Computed values

We ran HSE06 on r2SCAN geometries on V_C at the Si-core 90° Shockley partial dislocation on the basal plane in SiC [P6$_3$mc, No. 186] (4H polytype, Burgers vector 1/3⟨1-100⟩, line along ⟨11-20⟩, glide plane (0001), core structure: glide set, with the double-period reconstruction, one defect per 12.3 Å of line) (remark: not checked against measurements) and found that its most stable charge state at the dislocation core with the Fermi level at mid-gap is 0.00 e, its most stable charge state in the bulk with the Fermi level at mid-gap is 2 e, its +2/+1 charge-state transition energy at the dislocation core, referenced to the bulk valence band edge is 1.07 eV, its +1/0 charge-state transition energy at the dislocation core, referenced to the bulk valence band edge is 1.18 eV, its 0/-1 charge-state transition energy at the dislocation core, referenced to the bulk valence band edge is 2.33 eV and its -1/-2 charge-state transition energy at the dislocation core, referenced to the bulk valence band edge is 2.69 eV. We ran HSE06 on r2SCAN geometries on interstitial Al in borosilicate glass at 4 B : 15 Si (ε$_F$ = E$_g$/2, referenced to the VBM) (remark: not checked against measurements; the glass is a bond-switching model) and found that its preferred charge state is 1 e. When an extra Tl atom in organosilicate glass (SiCOH) with two methyl groups to three Si (Fermi level at mid-gap) is calculated with DD-PBE0 on r2SCAN geometries (remark: not checked against measurements; the glass is a bond-switching model), the preferred charge state is 1 e. When interstitial Li in amorphous Al$_2$O$_3$ (ε$_F$ = E$_g$/2, referenced to the VBM) is calculated with PBEsol on r2SCAN geometries (remark: not checked against measurements; a learned potential made the glass), the preferred charge state is 1 e. We ran HSE06 on r2SCAN geometries on an added indium atom in amorphous silicon oxycarbide with 9% C and no H (ε$_F$ = E$_g$/2, referenced to the VBM) (remark: not checked against measurements; the glass is a bond-switching model) and found that its preferred charge state is 1 e. We ran PBEsol on r2SCAN geometries on one excess Cu atom in hydrogenated a-SiCN at 21 at.% H (ε$_F$ = E$_g$/2, referenced to the VBM) (remark: not checked against measurements; the glass is a bond-switching model; charge or spin leaves the guest in some cells; the guest binds to a flaw of the glass in some cells) and found that its preferred charge state is 0.00 e. We ran DD-PBE0 on r2SCAN geometries on interstitial Al in amorphous La$_2$O$_3$ (ε$_F$ = E$_g$/2, referenced to the VBM) (remark: not checked against measurements; a learned potential made the glass) and found that its preferred charge state is 3 e. When one additional Li atom in normal-density a-SiO$_2$ (bond-switching model) (ε$_F$ = E$_g$/2, referenced to the VBM) is calculated with r2SCAN (remark: not checked against measurements; the glass is a bond-switching model), the preferred charge state is 1 e. We ran HSE06 on r2SCAN geometries on a single Na impurity in porous organosilicate glass (SiCOH) with methyl groups numbering two-thirds of the Si atoms (ε$_F$ = E$_g$/2, referenced to the VBM) (remark: not checked against measurements; the glass is a bond-switching model) and found that its preferred charge state is 1 e. When interstitial Li in amorphous Zn$_2$SiO$_4$ (ε$_F$ = E$_g$/2, referenced to the VBM) is calculated with HSE06 on r2SCAN geometries (remark: not checked against measurements; a learned potential made the glass), the preferred charge state is 1 e. We ran DD-PBE0 on r2SCAN geometries on interstitial Al in amorphous ZnSnO$_3$ (ε$_F$ = E$_g$/2, referenced to the VBM) (remark: not checked against measurements; a learned potential made the glass) and found that its preferred charge state is 3 e. When interstitial Ir in amorphous SiO$_2$ (ε$_F$ = E$_g$/2, referenced to the VBM) is calculated with r2SCAN (remark: not checked against measurements; a learned potential made the glass), the preferred charge state is 0.00 e. When an interstitial metal atom, Sb, in organosilicate low-k dielectric (SiCOH) with [CH3]/[Si] = 2/3 (ε$_F$ = E$_g$/2, referenced to the VBM) is calculated with r2SCAN (remark: not checked against measurements; the glass is a bond-switching model), the preferred charge state is 0.00 e. When substitutional Mn on the Ga site at a pure-screw threading dislocation (b = c) in GaN [P6$_3$mc, No. 186] (b = [0001], line direction [0001], lowest-energy core found, one defect every 10.4 Å along the line) is calculated with HSE06 on r2SCAN geometries (remark: not checked against measurements), the most stable charge state at the dislocation core with the Fermi level at mid-gap is 1 e, the most stable charge state in the bulk with the Fermi level at mid-gap is 0.00 e, the +1/0 charge-state transition energy at the dislocation core, referenced to the bulk valence band edge is 1.86 eV, the 0/-1 charge-state transition energy at the dislocation core, referenced to the bulk valence band edge is 2.07 eV, the Fermi level above the bulk VBM at which the defect in the bulk changes between charge states +2 and +1 is 0.45 eV and the Fermi level above the bulk VBM at which the defect in the bulk changes between charge states +1 and 0 is 0.85 eV. When interstitial Sn in amorphous SiO$_2$ (ε$_F$ = E$_g$/2, referenced to the VBM) is calculated with DD-PBE0 on r2SCAN geometries (remark: not checked against measurements; a learned potential made the glass), the preferred charge state is 1 e. We ran HSE06 on r2SCAN geometries on an extra Ca atom in amorphous SiBCN with 8% H (Fermi level at mid-gap) (remark: not checked against measurements; the glass is a bond-switching model; no lower charge was tried; the guest binds to a flaw of the glass in some cells) and found that its preferred charge state is 0.00 e. We ran HSE06 on r2SCAN geometries on one additional Zn atom in normal-density a-SiO$_2$ (bond-switching model) (ε$_F$ = E$_g$/2, referenced to the VBM) (remark: not checked against measurements; the glass is a bond-switching model; no lower charge was tried) and found that its preferred charge state is 0.00 e. When Lomer edge dislocation with an Zn interstitial in Si [Fd$\bar{3}$m, No. 227] (Burgers vector 1/2⟨110⟩, line along ⟨110⟩, glide plane (001), core structure: 5/7 ring, one defect per 15.4 Å of line) is calculated with HSE06 on r2SCAN geometries (remark: not checked against measurements; the crystal between the cell's cores is strongly sheared), the most stable charge state at the dislocation core with the Fermi level at mid-gap is 0.00 e, the most stable charge state in the bulk with the Fermi level at mid-gap is 1 e, the Fermi level above the bulk VBM at which the defect in the bulk changes between charge states +2 and +1 is 0.34 eV and the Fermi level above the bulk VBM at which the defect in the bulk changes between charge states +1 and 0 is 0.74 eV. When interstitial Li in amorphous Sc$_2$O$_3$ (ε$_F$ = E$_g$/2, referenced to the VBM) is calculated with DD-PBE0 on r2SCAN geometries (remark: not checked against measurements; a learned potential made the glass), the preferred charge state is 1 e. When interstitial K in amorphous LaAlO$_3$ (ε$_F$ = E$_g$/2, referenced to the VBM) is calculated with PBEsol on r2SCAN geometries (remark: not checked against measurements; a learned potential made the glass), the preferred charge state is 1 e. We ran r2SCAN on interstitial Tl in amorphous SiO$_2$ (ε$_F$ = E$_g$/2, referenced to the VBM) (remark: not checked against measurements; a learned potential made the glass) and found that its preferred charge state is 1 e. When substitutional S on the As site at the As core of a Lomer dislocation in GaAs [F$\bar{4}$3m, No. 216] (Burgers vector 1/2⟨110⟩, line along ⟨110⟩, glide plane (001), core structure: 5/7 ring, one defect per 16.0 Å of line) is calculated with HSE06 on r2SCAN geometries (remark: not checked against measurements; the crystal between the cell's cores is strongly sheared), the ground-state charge of the core-segregated defect, Fermi level 47% of the gap above the valence band edge is 1 e and the stable q (bulk site, E$_F$ 47% of the way from VBM to CBM) is 1 e. When an extra Bi atom in fluorosilicate glass (SiOF) with 7% F (ε$_F$ = E$_g$/2, referenced to the VBM) is calculated with PBEsol on r2SCAN geometries (remark: not checked against measurements; the glass is a bond-switching model), the preferred charge state is 1 e.